crystal & symmetry & system & theory & remark & result \\
\hline
glassy Ga$_2$O$_3$ & - & Ga atom (bonded to 4 O and 1 H; to 5 O without the defect; 1.97 Å from the defect) at an O vacancy holding two H (charge 0; as two H on metals; the missing O was bonded to 4 Ga; nearest metals Ga at 1.8 Å, Ga at 2.1 Å, Ga at 2.2 Å, Ga at 2.3 Å and Ga at 3.2 Å) & HSE06 on r²SCAN geometries & such values missed their lab check; a learned potential made the glass & quadrupole coupling C_Q of ⁷¹Ga 15.7 MHz \\
sudburyite (PdSb) & P6$_3$/mmc, No. 194 & crystal structure from r2SCAN & HSE06 & - & ballistic conductance per area (across the (0001) plane) 0.770 ×10¹⁵ S/m²; ballistic conductance per area (across the (10-10) plane) 0.724 ×10¹⁵ S/m²; ballistic conductance per area (across the (11-20) plane) 0.751 ×10¹⁵ S/m²; ballistic conductance per area (across the (10-11) plane) 0.731 ×10¹⁵ S/m² \\
ScAl$_3$ & Pm$\bar{3}$m, No. 221 & freestanding 0.61-nm-thick (100)-oriented thin film, 3-atomic-layer slab, Al termination on both surfaces, ordered Cl overlayer adsorbed on the upper one at a coverage of 6 atoms/nm² & r2SCAN & not checked against measurements & adsorption energy per Cl atom (against ½ Cl2, negative if bound, without zero-point energy) -2.55 eV \\
the gas-phase reaction HfEt(OMe)3 → HfH(OMe)3 + C2H4 & - & - & PBE0-D3(BJ) & - & magnitude of the transition state's imaginary frequency 341 cm-1; C-H distance in the transition state (breaking bond) 1.757 Å; Hf-C distance in the transition state (breaking bond) 2.503 Å; Hf-H distance in the transition state (forming bond) 1.905 Å \\